formula  symmetry  case  functional  remark  calculated energy gap [eV]
In₄HgP₄S  R3m  -  DFT-r2SCAN  -  0.76
Sn₃Pb₃Te₅Se  C2/m  -  DFT-PBEsol  doubtful: the gap is so narrow that the bands may be crossed or inverted  0.11
(112̄0)-oriented Mo₂Ta₂CN surface  P3̄m1  9.3 Å film  DFT-HSE06  -  0.00
InPd₂SrSi  P4/nmm  -  HISS  -  0.00